Simulation summary

Ta3CoNi2Si3 in P3m1
functional: MACE-MPA-0 (machine-learned potential)
shear modulus (Hill average): 58.78 GPa
Young's modulus (Hill average): 160.1 GPa
elastic constant C11: 261.8 GPa
elastic constant C12: 156.1 GPa
elastic constant C13: 160.0 GPa
elastic constant C33: 257.9 GPa

NbAlPb2O6 in Fm-3m, #225, lattice fixed to that of Ba2AlNbO6
functional: vdW-DF2
shear modulus (Hill average): 65.95 GPa
Young's modulus (Hill average): 168.8 GPa
elastic constant C11: 177.4 GPa
elastic constant C12: 102.9 GPa
elastic constant C44: 96.63 GPa

Ag4Ni5 in I4/mmm
functional: MACE-MPA-0 (machine-learned potential)
shear modulus (Hill average): 38.09 GPa
Young's modulus (Hill average): 102.9 GPa
elastic constant C11: 141.4 GPa
elastic constant C12: 93.63 GPa
elastic constant C13: 107.3 GPa
elastic constant C33: 138.8 GPa

RhW2Ta in Fm-3m, #225
functional: PET-OMat-S (machine-learned potential)
shear modulus (Hill average): 68.33 GPa
Young's modulus (Hill average): 186.5 GPa
elastic constant C11: 282.0 GPa
elastic constant C12: 204.2 GPa
elastic constant C44: 99.65 GPa
Poisson's ratio (Hill average): 0.365

TiZnCu2S4 in I-4, #82
functional: r2SCAN
shear modulus (Hill average): 24.69 GPa
Young's modulus (Hill average): 67.45 GPa
elastic constant C11: 105.7 GPa
elastic constant C12: 71.53 GPa
elastic constant C13: 73.46 GPa

BiCo2MgO6 in R3, #146
functional: PET-OMat-S (machine-learned potential)
shear modulus (Hill average): 69.54 GPa
Young's modulus (Hill average): 177.7 GPa
elastic constant C11: 275.0 GPa
elastic constant C12: 124.4 GPa
elastic constant C13: 87.22 GPa
elastic constant C33: 139.9 GPa

CuPt4Ta3 in Pmmm, #47
functional: MACE-MPA-0 (machine-learned potential)
shear modulus (Hill average): 85.67 GPa
Young's modulus (Hill average): 229.8 GPa
Poisson's ratio (Hill average): 0.341
longitudinal speed of sound in a polycrystal: 4.419 km/s
transverse speed of sound in a polycrystal: 2.169 km/s
elastic Debye temperature: 288.9 K

ZnCa2O3 in P-3m1, #164
functional: LDA
shear modulus (Hill average): 66.37 GPa
Young's modulus (Hill average): 173.5 GPa
elastic constant C11: 239.1 GPa
elastic constant C12: 121.6 GPa
elastic constant C13: 93.63 GPa

Ni2TaZrSi4 in P4mm, #99
functional: PET-OMat-S (machine-learned potential)
shear modulus (Hill average): 88.61 GPa
Young's modulus (Hill average): 222.9 GPa
elastic constant C11: 249.4 GPa
elastic constant C12: 125.2 GPa
elastic constant C13: 106.3 GPa
elastic constant C33: 213.6 GPa

Al2Li in Fm-3m, #225
functional: PET-OMat-S (machine-learned potential)
shear modulus (Hill average): 2.07 GPa
Young's modulus (Hill average): 6.13 GPa
elastic constant C11: 52.44 GPa
elastic constant C12: 45.69 GPa
elastic constant C44: 1.48 GPa
Poisson's ratio (Hill average): 0.479

Mo2W3Ta3 in Cmm2, #35
functional: MACE-MPA-0 (machine-learned potential)
shear modulus (Hill average): 98.59 GPa
Young's modulus (Hill average): 266.1 GPa
Poisson's ratio (Hill average): 0.349
longitudinal speed of sound in a polycrystal: 5.163 km/s
transverse speed of sound in a polycrystal: 2.484 km/s
elastic Debye temperature: 325.2 K

Al5AgNi2Co2 in P2/m, #10
functional: SevenNet-l3i5 (machine-learned potential)
shear modulus (Hill average): 38.90 GPa
Young's modulus (Hill average): 107.8 GPa
Poisson's ratio (Hill average): 0.386
longitudinal speed of sound in a polycrystal: 5.795 km/s
transverse speed of sound in a polycrystal: 2.502 km/s
elastic Debye temperature: 360.0 K